Si(100) (2×1) surface with two H per dimer, one on each dimer atom, reaction Si-H* + SiMe3(OEt) → Si-SiMe3* + EtOH (ligand exchange on a hydrogen-ended surface), 1.18 nm² cell by ωB97M-V//r2SCAN+rVV10 (remark: not checked against measurements) → adsorption energy prior to reaction, negative for binding -0.48 eV, reaction energy ΔE, separated reactants → separated products 0.68 eV, pre-desorption reaction energy, from separated reactants to adsorbed products 0.28 eV, desorption energy of the volatile product 0.40 eV